We ran HSE06 on Al$_2$B$_2$PAs$_3$ (space group No. 1) and found that its theoretical E$_g$ is 1.20 eV.
When LiCdInSe$_3$(010) surface (space group No. 8) (4.2 Å thick film) is calculated with vdW-DF-C09, the theoretical E$_g$ is 2.38 eV.
When NiPd$_3$Cu$_8$Si$_4$ (space group No. 71) is calculated with PBEsol, the theoretical E$_g$ is 0.00 eV.
We ran HSE06 on Pt$_4$CuAg (space group No. 119) and found that its theoretical E$_g$ is 0.00 eV.
When LiScAuAl(110) surface (space group No. 216) (9.0 Å thick film) is calculated with PBEsol, the theoretical E$_g$ is 0.00 eV.
When Hf$_2$RuSi$_2$(100) surface (space group No. 127) (9.4 Å thick film) is calculated with HSE12s, the theoretical E$_g$ is 0.00 eV.
We ran HSEsol on Rb$_2$Au$_6$SnSi (space group No. 160) (remark: doubtful: the gap is so narrow that the bands may be crossed or inverted) and found that its theoretical E$_g$ is 0.10 eV.
When CrSCl (space group P3m1) is calculated with HSE06, the theoretical E$_g$ is 2.59 eV.
When SnF$_3$(001) surface (space group No. 225) (8.7 Å thick film) is calculated with PBEsol, the theoretical E$_g$ is 3.49 eV.
We ran GW (G₀W₀@PBEsol) on Ga2AlInSe2S2 (space group Cm) and found that its theoretical E$_g$ is 1.78 eV.
We ran HSE06 on MgAu$_4$Zn$_2$Al(10-10) surface (space group No. 166) (3.9 Å thick film) and found that its theoretical E$_g$ is 0.00 eV.
When CoPtF$_6$ (space group No. 148) is calculated with HISS, the theoretical E$_g$ is 4.30 eV.
When Zr2CoNi2PdGe3 (space group Amm2) is calculated with HSE06, the theoretical E$_g$ is 0.00 eV.
When the (110) surface of Ce2Si7 (space group Cmmm) (5.7 Å film) is calculated with HSE06, the theoretical E$_g$ is 0.00 eV.
We ran HISS+SOC on the (010) surface of IrAsTe (space group Pca21) (6.2 Å film) (remark: doubtful: the step to a band edge, which was taken from another method's bands, may not hold here) and found that its theoretical E$_g$ is 1.57 eV.
We ran HSE06 on Cs$_2$Sb(010) surface (space group No. 62) (9.5 Å thick film) (remark: doubtful: the gap is so narrow that the bands may be crossed or inverted) and found that its theoretical E$_g$ is 0.12 eV.
We ran rev-vdW-DF2 on ordered W₀.₅Mo₀.₅Se₀.₁₂₅S₀.₁₂₅Te₁.₇₅ (space group #1) and found that its theoretical E$_g$ is 0.66 eV.
When a two-dimensional structure of ScTeI (space group No. 59) (3-layer) is calculated with HSE06+D3, the theoretical E$_g$ is 1.52 eV.
When Ta$_{12}$Cr (space group No. 166) is calculated with r2SCAN, the theoretical E$_g$ is 0.00 eV.
When the (110) surface of Ta5Pt (space group C2/m) (6.3 Å film) is calculated with r2SCAN, the theoretical E$_g$ is 0.00 eV.
When a (110) surface slab of TiRu (≈9 Å thick, Ti → Al substitution at the outermost Ti sites) is calculated with r2SCAN+rVV10, the theoretical E$_g$ is 0.00 eV.
When a (001) surface slab of AuAgIn (≈9 Å thick, Au → Ni substitution at the outermost Au sites) is calculated with r2SCAN, the theoretical E$_g$ is 0.00 eV.
We ran HSE03 on Ti$_2$WRh(110) surface (space group No. 123) (8.7 Å thick film) and found that its theoretical E$_g$ is 0.00 eV.
We ran HISS on MgFeRhPt(110) surface (space group No. 216) (4.3 Å thick film) and found that its theoretical E$_g$ is 0.00 eV.
When HfPdNi (space group No. 107) is calculated with HSE06, the theoretical E$_g$ is 0.00 eV.
We ran PBEsol on Li$_4$Bi$_4$Se$_3$S (space group No. 8) and found that its theoretical E$_g$ is 0.00 eV.
When MgCdZnTe$_3$ (space group No. 44) is calculated with r2SCAN, the theoretical E$_g$ is 1.79 eV.
When Ba$_4$AgGe(001) surface (space group No. 15) (12.3 Å thick film) is calculated with MGGAC, the theoretical E$_g$ is 0.00 eV.
In experiments on bulk CuNbO3 (phase not stated), the band gap is 2.0 eV (approximate). We ran HSE06 on CuNbO$_3$(010) surface (space group No. 2) (13.5 Å thick film) and found that its theoretical E$_g$ is 2.28 eV.
When Zn2SnS4 (space group P-42m) is calculated with revTPSS, the theoretical E$_g$ is 1.31 eV.
When AsP$_3$ (space group No. 6) is calculated with rVV10 (remark: doubtful: the cells may differ in a second way, such as a distortion that only some of them made, so their differences needn't come from the stated change), the theoretical E$_g$ is 0.00 eV.
When TbGa$_2$ (space group No. 191) is calculated with PBEsol, the theoretical E$_g$ is 0.00 eV.